1. In2Ga3P2As3 (Imm2), [001] axis strained uniaxially by -1.5%: CHGNet 0.3.0 (machine-learned potential) volume 24.5 Å³ per atom
2. Si2CGe (P3m1), -1.5% uniaxial strain along [0001]: CHGNet 0.3.0 (machine-learned potential) (remark: doubtful: it relaxed to a cell whose proportions differ from the given one's by over 8%) volume 14.5 Å³ per atom
3. ordered GeS0.5Se1.5 (C2), [001] axis strained uniaxially by -1.6%: DFT (PBE) static permittivity 10.2
4. PtAl7 (Pmmm): DFT-LDA density of states within about 0.2 eV of the Fermi level 0.333 states/eV per atom
5. Cu2H2OS (Pm), [010] axis strained uniaxially by -0.8%: DFT (PBE) mean transverse strain 0.389 %
6. SnSi6C7 (R3m), under uniaxial strain of -2.25% in the [0001] direction, other dimensions fixed: GFN1-xTB (tight binding) hole mass (harmonic mean over directions) 1.113 m_e
7. Cs6OBr4 (R-3c), -1.5% equibiaxial strain in (10-10): PET-OMAD-S (machine-learned potential) energy relative to the unstrained cell 1.420 meV/atom, mean in-plane stress, positive in tension -0.366 GPa
8. ZrHf2N4 (Pm): r²SCAN+D3(BJ)-ATM mean electron mass 0.76 electron masses
9. PbZnS2 (P-6m2): rev-vdW-DF2 theoretical smallest direct gap 0.493 eV
10. zinc aluminate spinel, +2.4% equibiaxial strain in (001): HSE06@PBE theoretical band gap 5.80 eV
11. ordered W0.25Mo0.75Se2 (Pm): r²SCAN+D3(BJ) mean distance from the Se site to its 3 nearest neighbours 2.563 Å
12. Ge2Au2Te5 (P-3m1), P-3m1 order with 0% unlike pairs: vdW-DF2 (remark: doubtful: it includes the strain energy of another functional's geometry) energy relative to the P-3m1 order with 29% unlike pairs -3.186 meV/atom
13. PbSiC2 (P3m1): DFT (PBE) volume 14.4 Å³ per atom
14. MnFeCo2Ni4 (Pmm2), -0.5% biaxial strain in the (010) plane: DFT (PBE) net moment 1.44 μB per atom
15. CoNi4Si10 (I4/mmm), biaxially strained by +2% in the (001) plane, cell otherwise fixed: DFT (PBE) density of states within about 0.4 eV of the Fermi level 0.269 states/eV per atom, energy relative to the unstrained cell 10.02 meV/atom, mean in-plane stress, positive in tension 5.882 GPa
16. TaSi4C3Ge2 (R3m): DFT (r2SCAN) density of states within about 0.2 eV of the Fermi level 0.349 states/eV per atom